Calculated properties

formula & symmetry & theory & result \\
\hline
Mg2GeO4 & Fd-3m & GGA-PBEsol & lowest optical phonon at the zone centre (negative if imaginary) 204.2 cm⁻¹; mean lattice thermal conductivity at 300 K 32.54 W/(m K); mean lattice thermal conductivity at 300 K with a single isotope of each element 33.92 W/(m K) \\
CuY3N & Pm-3m & HSE06 hybrid DFT & lowest optical phonon at the zone centre (negative if imaginary) 64.11 cm⁻¹ \\